Crystal & Symmetry & System & Method & Result \\
\hline
BeZnTe$_{2}$ & #156 & - & HSE06 & lattice constant a 4.149 Å; lattice constant c 6.873 Å \\
Fe$_{3}$CoNi & #99 & (110) surface plane, 3.5-Å-thick slab & PBEsol & calculated band gap 0.00 eV \\
KFeCl$_{4}$ & #14 & (001) surface plane, 4.9-Å-thick slab & r2SCAN & surface energy 0.07 J/m² \\
Ag$_{12}$GaSn$_{3}$ & #123 & neutral silver-on-tin antisite defect (Ag$_{\mathrm{Sn}}$) (site 1 of 2), 32-site supercell & r2SCAN & density of states within about 0.4 eV of the Fermi level 0.297 states/eV per atom \\